Computed values

Within r²SCAN, NiCa₂Si₃ (Fmmm) is found to have a SC transition temperature (mu star = 0.10) of 0.00 K and a SC transition temperature (mu star = 0.16) of 0.00 K.
Within r²SCAN, B2 GaRu (Pm-3m) is found to have a SC transition temperature (mu star = 0.10) of 2.0 K and a SC transition temperature (mu star = 0.16) of 0.58 K.